DFT results

crystal & symmetry & system & method & remark & E_f [eV] \\
\hline
GaAlSb₂ & C2/m, monoclinic & neutral H at an interstitial site, 32-atom cell, from the pure elements & PBE+D3 & doubtful: it includes the strain energy of another functional's geometry & 0.71 \\
ZrNb₂ & Fd-3m, cubic & neutral vacancy on the Nb sublattice, 24-atom cell, Zr-rich & GGA-PBEsol & - & 1.49 \\
BiSb3SeTe5 & Cm & neutral Sb vacancy (site 2 of 3), 30-atom cell, from the pure elements & MACE-MPA-0+D3(BJ) (machine-learned potential) & - & 1.33 \\
Ba₃MgNb₂O₉ & P-3m1, trigonal & neutral vacancy on the O sublattice (next to 2 Nb), 30-atom cell, from the pure elements & r²SCAN & - & 6.62 \\
HfTa₂C₃ & P-3m1, trigonal & neutral vacancy on the Ta sublattice (site 2 of 3), 48-atom cell, from the pure elements & GGA-PBEsol & - & 4.96 \\
HfTaAlC & P-3m1, trigonal & neutral vacancy on the C sublattice (next to 6 Hf), 32-atom cell, from the pure elements & MACE-MPA-0 (machine-learned potential) & - & 2.75 \\
HfNbTi₂O₈ & P1, triclinic & neutral Nb-on-Ti antisite (site 1 of 2), 36-atom cell, from the pure elements & GGA-PBEsol & - & 1.62 \\
CoNiAl & P3m1 & neutral Ni vacancy, 27-atom cell, from the pure elements & PET-OMat-S (machine-learned potential) & - & 1.74 \\
SiC & C2/m & neutral Si vacancy (3-fold site), 48-atom cell, Si-rich & r2SCAN+D3(BJ) & - & 3.25 \\
CsAlO₂ & Fd-3m, cubic & neutral vacancy on the Al sublattice, 32-atom cell, from the pure elements & SevenNet-0 (machine-learned potential) & - & 12.32 \\
GaAlAs₂ & P3m1, trigonal & neutral vacancy on the As sublattice (site 4 of 6), 48-atom cell, from the pure elements & r²SCAN & doubtful: it includes the strain energy of another functional's geometry & 4.26 \\
Mo4SeS7 & Cm & neutral S vacancy (site 4 of 7), 24-atom cell, from the pure elements & r2SCAN+rVV10 & doubtful: it includes the strain energy of another functional's geometry & 3.31 \\